{"formula": "gallium(III) telluride", "sg": "Imm2", "xc": "HSE06", "theoretical band gap [eV]": 1.0, "observed": "Ga2Te3 (sphalerite type, F-43m): band gap 1.1 eV"}
{"formula": "LaNPt", "sg": "P4₂/mmc", "xc": "MACE-MPA-0 (machine-learned potential)", "bulk modulus [GPa]": 106}
{"formula": "AlAs₂In₂Sb", "sg": "I4̄m2", "case": "at p = 6 GPa", "xc": "r²SCAN", "lowest optical phonon at the zone centre (negative if imaginary) [cm⁻¹]": 33.54, "mean lattice thermal conductivity at 300 K [W/(m K)]": 7.779, "lattice thermal conductivity across the c axis at 300 K [W/(m K)]": 9.302, "mean lattice thermal conductivity at 300 K with a single isotope of each element [W/(m K)]": 7.795}
{"formula": "Ba2SrHf3O9", "sg": "P-3m1", "xc": "PBEsol", "elastic Debye temperature [K]": 486.1}
{"formula": "Hf₂N₃Ru", "sg": "Immm", "case": "using the Hf₂NbN₃ cell parameters", "xc": "HSE06", "density of states within about 0.2 eV of the Fermi level [states/eV per atom]": 0.191}
{"formula": "AgCaPt₄", "sg": "F4̄3m", "xc": "PET-MAD-S 1.6 (machine-learned potential)", "bulk modulus [GPa]": 148}
{"formula": "Ti2GaN", "sg": "R3m", "xc": "PBEsol", "phonon-limited resistivity at 300 K [μΩ cm]": 22}
{"formula": "InAl3P2SbAs", "sg": "Amm2", "case": "at 4.5 GPa", "xc": "r²SCAN", "volume [Å³ per atom]": 23}